Crystal  Space group  Functional  Calculated band gap [eV]
lithium nickel cobalt oxide Li5Ni3Co2O10  P-1, #2  HSE06  1.45
CdIn2Po4  I-4  r²SCAN+rVV10  0.35
CaIrInGa  C2/m  r2SCAN  0.00
intermetallic Ba2Pd2Ag  Immm, #71  r2SCAN  0.00